Computed values

iridium (100) surface, bare before adsorption, with 10.2 × 10¹⁴ O atoms/cm² adsorbed, removal of one surface atom as Ir(g), A = 1.18 nm² per surface cell by r²SCAN+rVV10 (remark: not checked against measurements; a rebuilt layer, which a real surface needn't reach; an upper bound) → lowest removal energy found among the sites, with any ligands supplied by the surface 8.81 eV
5.8 HCl nm⁻² on initially bare hexagonal La2O3(0001), removal of one surface atom as H2O(g), A = 1.20 nm² per surface cell by RPBE//r²SCAN+rVV10 (remark: not checked against measurements; a rebuilt layer, which a real surface needn't reach; an upper bound) → lowest removal energy found among the sites, with any ligands supplied by the surface 0.63 eV